Computed values

Compound, Space group, Case, Functional, Cleaving energy [J m⁻²]
orthorhombic MoSSe, Pnnm, "sheet, 1 layer", r²SCAN+D3(BJ), 0.45